DFT results

* Re at the Mo(110)/Ru(0001) coincidence interface, most stable site, one solute atom per 1.05 nm², matched at 15:16 surface cells, rotated by 24.7°, Ru strained by 3% and 0.9%: DFT-r2SCAN (remark: an idealized interface, with no sites tried inside the Ru) minimum Re-Ru distance from the solute 2.62 Å, minimum Re-Mo distance from the solute 2.64 Å, Bader charge of the rhenium solute -0.53 e, Voronoi volume of the Re solute 15.2 Å^3